{"compound": "CuAlS2", "space_group": "P63/mmc, #194", "method": "r²SCAN+D4", "enthalpy of formation [eV atom⁻¹]": -0.89}
{"compound": "Ta2Ge", "space_group": "I4/mcm, #140", "method": "DFT (LDA)", "atomic volume [Å³/atom]": 16.2}
{"compound": "Zn3HgS3Se", "space_group": "Amm2, #38", "method": "hybrid DFT (HSE06)", "atomic volume [Å³/atom]": 22.2}
{"compound": "ZrAl2Ga", "space_group": "P4/mmm", "method": "DFT (r2SCAN)", "resistivity–mean free path product in the basal plane [10⁻¹⁶ Ω m²]": 9.600, "product of resistivity and electron mean free path along the c direction [10⁻¹⁶ Ω m²]": 9.226}
{"compound": "NaAg3HfS4", "space_group": "P-43m, #215", "method": "DFT (LDA)", "theoretical E_g (direct) [eV]": 1.608}
{"compound": "Rb2Na2Mg3ZnAs4", "space_group": "Fmm2, #42", "method": "BLYP", "atomic volume [Å³/atom]": 28.7}
{"compound": "BaTa2As2O11", "space_group": "R-3m, #166", "system": "+1.2% biaxial strain in the (11-20) plane", "method": "evGW@r²SCAN", "theoretical E_g (direct) [eV]": 5.665}
{"compound": "Sr3Ca3Pt3Ag2Au", "space_group": "C2, #5", "method": "N12", "theoretical electronic band gap [eV]": 0.00}
{"compound": "WRu", "space_group": "Pm-3m", "system": "on the lattice of TiRu", "method": "hybrid DFT (HSE06)", "theoretical electronic band gap [eV]": 0.00, "measured": "unstrained WRu (phase not stated): band gap = 0 eV (a metal, no gap)"}
{"compound": "Ti5CuAl4", "space_group": "P4/mmm, #123", "method": "DFT-PBEsol", "bulk modulus [GPa]": 124}
{"compound": "Ga2Al2PAs3", "space_group": "Amm2", "method": "B1WC", "theoretical electronic band gap [eV]": 1.92}
{"compound": "MgTe", "space_group": "R3m", "method": "r²SCAN+D4", "remark": "without LO-TO splitting", "maximum zone-center phonon frequency (no LO-TO splitting) [1/cm]": 282}
{"compound": "LaIr", "space_group": "R-3m, #166", "method": "PET-OMat-S (machine-learned potential)", "softest optical mode frequency at q = 0 (negative if unstable) [1/cm]": 68.96}
{"compound": "Li2CsCl3", "space_group": "Immm, #71", "method": "hybrid DFT (HSE06)", "softest optical mode frequency at q = 0 (negative if unstable) [1/cm]": -64.93}
{"compound": "AgIO3", "space_group": "R3m, #160", "method": "AM05", "electron effective mass [mₑ]": 0.57}
{"compound": "TaIr2Ga", "space_group": "P4/mmm", "method": "hybrid DFT (HSE06)", "remark": "doubtful: it includes the strain energy of another functional's geometry", "enthalpy of formation [eV atom⁻¹]": -0.75}